Simulation summary

[RPBE] cubic Si (Fd-3m), tensile axis [111], superimposed isotropic tension held at 2 GPa, remaining stresses relaxed, with the hydrostatically expanded crystal as the stress and strain reference: σ_true at 15% tensile strain = 15.9 GPa, σ_true at 17.5% tensile strain = 16.1 GPa, σ_true at 20% tensile strain = 15.5 GPa
[r2SCAN molecular dynamics] initially bare TiN(100), then modified (N replaced by 3 Cl: 1.4 per nm²), recoil ejection of Cl from the surface, outermost Cl coordinated to 1 Ti of the surface, one run after a 4.37 eV kick straight out along the normal, lateral cell area 0.71 nm², 0 K (remark: the fragment may still share charge with the slab where its flight was stopped): increase in potential energy at t = 10.64 fs = 0.70 eV, increase in potential energy at t = 23.6 fs = 1.71 eV, increase in potential energy at t = 39.05 fs = 2.48 eV, increase in potential energy at t = 55.89 fs = 2.83 eV, increase in potential energy at t = 72.73 fs = 2.86 eV
[r2SCAN+rVV10] hydroxylated β-Ga2O3(010), with 5.8 terminal OH and 5.8 bridging OH per nm², etch step HCl(g) → Cl (on 1 Ga) + H (on 1 OH) (HCl splitting its H-Cl bond, starting over Ga and O), 1.37 nm² cell (remark: not checked against measurements; no saddle was found; the barrier from the intact adsorbed state is unknown): activation energy barrier with the start of the path taken as zero = 0.00 eV
[rev-vdW-DF2] H-transfer step from adsorbed CCOH to the Cu(111) surface, CCOH* → CCO* + H* (remark: this method missed its lab check): barrier height from the adsorbed reactant to the transition state = 0.59 eV
[HSE06 on r2SCAN geometries] indium gallium oxide (amorphous, 2 In per 1 Ga), Ga atom (with a share of the trapped electrons; neighbours O at 1.84, 1.91 and 1.95 Å; nearest metal In at 2.92 Å; 2.02 Å from the defect) at an O vacancy (charge 0; the missing O was bonded to 1 In and 2 Ga; nearest metals Ga at 2.0 Å, In at 2.1 Å, Ga at 2.3 Å, In at 2.4 Å and In at 3.2 Å) (remark: such values missed their lab check; a learned potential made the glass): ⁷¹Ga quadrupole coupling constant (C_Q) = -15.4 MHz, quadrupolar asymmetry parameter ηQ = 0.59
[r2SCAN-D4/SMD//B3LYP-D4] Si(OH)2F-OSi(OH)3 + OH⁻ + N(CH3)4⁺ reaction (aqueous, Si-O cleavage, SiO2 cluster model), microsolvated by 3 additional H2O, c(preassociated etchant) = 1 mol/L, associative path (remark: this method missed its lab check; the change with temperature is unreliable): base-10 logarithm of the per-bond Eyring rate in s⁻¹ at 80 °C and a pre-associated etchant concentration of 1 mol L⁻¹ = 5.9
[DFT-PBEsol] MgO:Be (rock salt, 2 Be_Mg in 16 f.u.), one quasi-random cell, (111) film clamped to the lattice of TiN, space group P1, pseudocubic axes a ≤ b ≤ c (remark: the same calculation in r2SCAN+rVV10 missed its lab check; r2SCAN+rVV10 missed a lab check of how strain shifts anatase's soft mode): polar soft-mode frequency ωSM along a = 435 cm-1, b-axis soft-mode frequency = 388 cm-1, soft-mode frequency ωs in the c direction = 385 cm-1, fractional soft-mode contribution to ε_ion along a = 0.11, b-axis soft-mode contribution normalized to the b-axis ionic dielectric constant = 0.11, proportion of the ionic dielectric response along c arising from the soft phonon = 0.27
[r2SCAN ΔSCF] amorphous 2:2:1 indium-gallium-zinc oxide, O atom (neighbours Ga at 1.81 Å (which has 4 O), Zn at 2.00 Å (5 O), In at 2.16 Å (5 O); 2.41 Å from the defect) at interstitial H (charge -1; as H on metal; nearest metals Zn at 1.6 Å, In at 2.1 Å, Ga at 2.7 Å, In at 2.8 Å and In at 3.3 Å) (remark: not checked against measurements; a learned potential made the glass; usually not the lowest form at this charge; includes a lasting rearrangement of the glass; without the cell's charged background, about 0.2 eV higher per unit of positive charge): O 1s chemical shift in binding energy, referenced to the average of all O sites in the defect-free film = -0.69 eV
[RPBE//rev-vdW-DF2] surface reaction Mo(NH3)(OH)(ads) → MoO(NH3)(ads) + H(ads) on the Mo/N-terminated (001) plane of β-Mo2N: barrier height from the adsorbed reactant to the transition state = 0.93 eV
[LAK ΔSCF on r2SCAN geometries] amorphous Al2O3 between TiN(001) electrodes, mean line of the regular N atoms inside the electrode in a stack (remark: one small model of the interface; the stack has a lower, rebuilt form): BE(N 1s) from the Fermi level after calibration against a single measured line = 397.06 eV
[HISS] interstitial O in amorphous In-Ga-Zn oxide (In:Ga:Zn = 1:3:6), Fermi level at the conduction band minimum, against ½O2 (remark: a learned potential made the glass; not checked against measurements, and a related check on crystals missed): SD of E_form over sites (charge state 0) = 0.28 eV, SD of E_form over sites (charge state -2) = 0.35 eV
[r2SCAN+rVV10] bare a-InGaZnO4 surface, surface In atom (bonded to 3 O, and to C of the adsorbate; 0.6 Å below the adsorbate-free surface's top heavy atom) beside reacted AlMe3 (split into C2H6Al (on O and Zn) and CH3 (on In)), areal coverage of 0.86 per square nanometer (remark: one small patch, and a learned potential made the glass; other products may be lower): minimum In–O bond length = 2.01 Å, maximum bond distance r_max(In–O) = 2.19 Å, In–C bond length to the adsorbate = 2.16 Å
[PBEsol on rescaled r2SCAN geometries] tetragonal WSi2 (I4/mmm), freestanding 0.78 nm (001) film, 6 atomic layers thick, Si surface and W subsurface layers on each side, 1.29 Å apart before relaxation (remark: not checked against measurements): formation energy per atom relative to the parent bulk crystal at 0 K = 0.589 eV per atom, effective surface energy γ_eff at 0 K (excess energy per nominal area) = 2.75 J/m²
[CCSD(T)//ωB97X-D3(BJ)] gaseous BMe(PH3), name: methyl(phosphine)boron (remark: not checked against measurements; a ground state's spin is unsure): vertical ionization energy = 6.70 eV, AEA = 0.36 eV
[r2SCAN + Boltzmann transport with a constant relaxation time] Pt3Al (Pm-3m), r2SCAN structure (remark: this method missed its lab check on Hall coefficients for a constant mean free path; the lattice has imaginary phonons at 295 K in one or more functionals): ordinary RH (295 K, B → 0) = 1.90 ×10⁻¹⁰ m³/C
[PBEsol on rescaled r2SCAN geometries] cubic W (Im-3m), freestanding 0.67 nm (110) film, thickness: 3 atomic layers, adsorbate: Cl (ordered, top side only), coverage: 7 atoms/nm² (remark: this method missed its lab check on elements' work functions): average work function of the top and bottom surfaces = 4.65 eV
[scalar-relativistic ωB97M-V] Mn + Ga system (two neutral atoms in free space), unrestricted formalism, lowest electronic state obtained (remark: unlike r2SCAN's): number of spin-up minus spin-down electrons with the atoms 1.1 Å apart = 0.00
[DFT-r2SCAN] AlN, (Si_{Al} + V_{N}) complex, net charge 0 e (remark: such values missed their lab check): initial-state EB(defective) − EB(pristine) for N 1s, averaged over 2 atoms 2.3 Å from the defect center = 0.53 eV, N 1s binding energy shift relative to defect-free bulk in the initial-state approximation (single atom 2.4 Å from the defect centre) = 0.32 eV, initial-state EB(defective) − EB(pristine) for N 1s, averaged over 2 atoms 3.1 Å from the defect center = 0.15 eV, initial-state EB(defective) − EB(pristine) for N 1s, averaged over 3 atoms 3.2 Å from the defect center = 0.18 eV, initial-state EB(defective) − EB(pristine) for N 1s, averaged over 2 atoms 4.0 Å from the defect center = -0.26 eV
[r2SCAN-D4/SMD//B3LYP-D4 with no outer waters] reaction [NbO(OH)3(H2O)2] + C2H2O4 ⇌ [NbO(C2O4)(OH)(H2O)2] + 2 H2O in aqueous solution, ligand, in any protonation state: oxalate (remark: not checked against measurements, and ωB97M-V/SMD's mean absolute error on binding constants is 8.1 log units): log Keq at 25 °C = 8.2
[ωB97M-V//ωB97X-D3(BJ)] the gas-phase protolysis Ir(EtCp)(chd) + N2H4 → Ir(NH2NH)(chd) + EtCpH, EtCpH: 1-ethylcyclopentadiene, chd: 1,3-cyclohexadiene (remark: this method missed its lab check on transition metals' reaction enthalpies): enthalpy of reaction at 298 K = 163.4 kJ mol⁻¹, ΔrG(100 °C, 1 bar) = 152.9 kJ mol⁻¹, ΔrG(200 °C, 1 bar) = 149.7 kJ mol⁻¹, ΔrG(300 °C, 1 bar) = 146.4 kJ mol⁻¹, ΔrG(400 °C, 1 bar) = 143.1 kJ mol⁻¹
[ωB97X-D3(BJ)] gaseous SnF4(NMe3)⁻, doublet, anion of: tetrafluoro(trimethylamine)tin: charge on the Sn atom from Hirshfeld population analysis (HPA) = 0.45 e, least positive Hirshfeld partial charge among the fluorine atoms = -0.38 e, most positive stockholder (Hirshfeld) charge of any F atom = -0.34 e, Hirshfeld charge on the trimethylamine ligand = 0.02 e, Hirshfeld ρs(Sn) = 0.56, minimum Hirshfeld spin population on any F atom = 0.01
[detailed balance with unit sticking on optB88-vdW//rev-vdW-DF2] NO on a tetragonal MoSi2(110) surface terminated by both Mo and Si atoms (remark: the same calculation in rev-vdW-DF2 missed its lab check on binding energies; some starts fell apart, so it may be short-lived): log10 of the thermal desorption rate constant k_des in s⁻¹ at 200 °C = -16.2, log10 of the thermal desorption rate constant k_des in s⁻¹ at 300 °C = -10.4, log10 of the thermal desorption rate constant k_des in s⁻¹ at 400 °C = -6.3
[HSE06 on r2SCAN geometries] gallium zinc oxide (amorphous, 1 Ga per 1 Zn), Zn atom (neighbours O at 1.92, 1.99 and 2.04 Å; nearest metal Ga at 2.54 Å; 1.7 Å from the defect) at an O vacancy holding one H (charge 0; as H on metal; the missing O was bonded to 1 Ga and 2 Zn; nearest metals Ga at 1.6 Å, Zn at 1.7 Å, Zn at 2.3 Å, Ga at 3.2 Å and Ga at 3.4 Å) (remark: not checked against measurements; a learned potential made the glass; the isotropic part lacks core polarization; this form is never the stable one in HSE06): isotropic ⁶⁷Zn hyperfine coupling constant = 367 MHz, smallest-magnitude ⁶⁷Zn A-tensor principal component = 353 MHz, ⁶⁷Zn hyperfine principal value (intermediate in magnitude) = 355 MHz, zinc-67 principal hyperfine parameter A of largest magnitude = 393 MHz
[PBEsol ΔSCF on r2SCAN+rVV10 geometries] dried amorphous SiO2, with strained, exposed Si and 1.4 free OH per nm², Si atom (in C4H13N2Si; bonded to H and 2 N, and to O of the surface) of reacted SiH(NMe2)3 (split into C4H13N2Si (on O) and C2H6N (on Si)), coverage 0.69 per nm² (remark: not checked against measurements; one small patch, and a learned potential made the glass; the surface is metastable, as it has a lower form; other products may be lower): core-level Si 2p3/2 binding-energy shift (relative to Si bonded to H and 3 N in gaseous SiH(NMe2)3) = 0.91 eV
[rev-vdW-DF2//r2SCAN+rVV10] H-covered InP(001)-2×2, reaction Mg(C5H5)2(g) + H* → MgC5H5* + C5H6(g) (exchange with a surface group; the molecule's C atom bonds to the surface group's H atom, and the rest of the molecule stays on the surface) at a surface P atom, one H on each dimer, 1.39 nm² cell (remark: not checked against measurements): activation barrier from the adsorbed state = 0.65 eV, transition-state energy relative to the separated reactants = -0.14 eV, reverse activation energy from the adsorbed products = 0.18 eV, overall energy barrier including desorption (largest rise from any state to a later one) = 0.88 eV
[r2SCAN+rVV10] free-standing (112) slab of tetragonal (P42/nmc) HfO2 with 8 cation layers, orientation given for a 3.6 × 3.6 × 5.2 Å bulk cell, excess oxygen bound as peroxide, 1 O per 36 Å² cell on each surface (remark: not checked against measurements): d_1,2 (cation layers numbered from the higher-E_vac surface) = 1.592 Å, d_2,3 (cation layers numbered from the higher-E_vac surface) = 1.898 Å, d_3,4 (cation layers numbered from the higher-E_vac surface) = 1.816 Å, d_4,5 (cation layers numbered from the higher-E_vac surface) = 1.810 Å, d_5,6 (cation layers numbered from the higher-E_vac surface) = 1.802 Å, d_6,7 (cation layers numbered from the higher-E_vac surface) = 1.937 Å
[PBE0-D3(BJ)//ωB97X-D3(BJ)] gas-phase dipolar dissociation e⁻ + RuF(CO)3 → RuF(CO)2⁻ + CO⁺ + e⁻ (remark: not checked against measurements): thermochemical threshold at 0 K = 12.66 eV
[r2SCAN+rVV10] Hf0.5Zr0.5O2 with the monoclinic P21/c structure, Sr acceptors on 3.12% of the cation sublattice, O-site vacancies (1.56%) providing charge compensation, polar-phase (001) in-plane lattice, ε∥ = -3%, this phase in its lowest-energy epitaxial orientation, single quasirandom Zr16Hf15SrO63 supercell (remark: not checked against measurements): mean static k value at fixed strain = 17.6, zero-frequency out-of-plane permittivity, strain-clamped, with the long axis along the film normal and an in-plane twofold axis = 15.5, average high-frequency dielectric constant ε∞ = 4.74, smallest principal component of the clamped static dielectric tensor = 15.1, intermediate principal value of the clamped static dielectric tensor = 18.4, largest principal static εr at constant strain = 19.3
[transition-state theory on HSE06-D3(BJ)//r2SCAN+rVV10] amorphous TiO2 with 4.1 OH per nm², bis(ethylcyclopentadienyl)ruthenium adsorbed on a full inhibitor layer of pyridine (bound by pyridine + H* → C5H6N*; 1.4 per nm²), 1.46 nm² cell, gas at 10 Pa (remark: not checked against measurements; one patch of a glass that a learned potential made; the reference layer relaxed to a lower form; with estimated vibrations): log10(equilibrium coverage) of the molecularly adsorbed species at 250 °C, as a fraction of sites and with reactions neglected = -4.4
[DFT-r2SCAN] interstitial H in amorphous In-Ga-Zn oxide (In:Ga:Zn = 1:1:2), mean over sites (remark: a learned potential made the glass; not checked against measurements): lowest one-hop O–O proton transfer barrier, q = +1 = 0.69 eV
[rev-vdW-DF2] chain-C6 adsorbed on Ir(211), chain-C6: a chain of bare carbon atoms (remark: this method missed its lab check): energy of formation from CH4(g) and H2(g) = 9.20 eV
[r2SCAN + defect scattering theory] cubic Mo3Al (Pm-3n), off-center N on the Mo site (remark: not checked against measurements; another form has nearly the same energy): residual resistivity per atomic percent in the dilute limit = 41.5 μΩ cm per at.%